Simulation summary

Task: estimate the HISS result for ZnBeTe2 (010) (Cm) (thickness t = 10.3 Å).
Answer: calculated smallest direct gap 3.298 eV

Task: estimate the optB88-vdW result for Ni substituting for Co in Hf3Co2Zn3 (P31m) (1 in 6) (remark: doubtful: it includes the strain energy of another functional's geometry).
Answer: substitution energy -0.08 eV